Simulation summary

crystal  symmetry  system  functional  average outward displacement of the defect's nearest neighbors [angstrom]  maximum host-atom displacement Δr_max [angstrom]
Sn3Au3CuAg  Pm  Va_Au^{×} (site 3 of 3), periodic cell with 32 atoms  PBE  -0.234  0.741
Al2PtIr  P4/mmm  Ir_Al^{×}, periodic cell with 32 atoms  PBE  0.007  0.182
Pd2BaCTe  Pmm2  Va_Te^{×}, periodic cell with 30 atoms  PBEsol  -0.028  0.314
TaP2  I4/mmm  Ta_P^{×}, periodic cell with 27 atoms  PBE  0.021  0.282
Rh2ZnO4  Fd-3m  Va_Rh^{×}, periodic cell with 56 atoms  PBE  0.180  0.199
Ir2AgCu2Al5  Cm  neutral Cu vacancy (10-fold site), 30-atom cell  PBE  -0.034  0.295
TiHfSi4  P2/c  Ti_Hf^{×}, periodic cell with 24 atoms  PBE  -0.031  0.063
NbTaN2  Cm  Va_Nb^{×} (6-fold site), periodic cell with 24 atoms  PBE  0.087  0.118